With PBE+D3(BJ), we obtain for 1T-HfS$_{2}$ in P$\bar{3}$m1 (+2.25% shear deformation between [1$\bar{1}$00] and [0001]) an elastic strain energy of 0.409 meV/atom and a shear stress of 0.265 GPa.
Calculations on wurtzite ZnSe in P63mc (+1.5% biaxial strain in the (0001) plane, other dimensions held) with PBEsol yield an elastic strain energy of 4.276 meV/atom and a mean biaxial stress (tension positive) of 2.166 GPa.
With SevenNet-l3i5+D3(BJ) (machine-learned potential), we obtain for Ti$_{2}$HfBa$_{3}$O$_{9}$ in P4mm (-3.6% isotropic strain within the (001) plane) (remark: doubtful) an elastic strain energy of 30.71 meV/atom and a mean biaxial stress (tension positive) of -8.901 GPa.
Calculations on W$_{2}$GaCuO$_{8}$ in P2 (-3% isotropic strain within the (001) plane) with MACE-MPA-0 (machine-learned potential) yield an elastic strain energy of 14.10 meV/atom and a mean biaxial stress (tension positive) of -6.801 GPa.
With LAK, we obtain for a sheet of MoSe$_{2}$ (under an in-plane biaxial strain of +2%) an elastic strain energy of 10.37 meV/atom and a mean in-plane stress (σ$_{xx}$ + σ$_{yy}$)/2 (negative in compression) of 2.558 N/m.
Calculations on tetragonal WMgSr$_{2}$O$_{6}$ (biaxially strained by -3.6% in the (001) plane, cell otherwise fixed) with SevenNet-0 (machine-learned potential) yield an elastic strain energy of 31.67 meV/atom and a mean biaxial stress (tension positive) of -11.95 GPa.
With MACE-MPA-0 (machine-learned potential), we obtain for Si$_{2}$CGe in Pmn2$_{1}$ (+2.4% shear deformation between [001] and [010]) (remark: doubtful: it relaxed to a cell whose proportions differ from the given one's by over 8%) an elastic strain energy of 1.680 meV/atom and a shear stress of 1.528 GPa.
Calculations on SnSi$_{7}$ in P$\bar{4}$3m (-0.5% isotropic strain within the (001) plane) with optB88-vdW yield an elastic strain energy of 0.511 meV/atom and a mean biaxial stress (tension positive) of -0.749 GPa.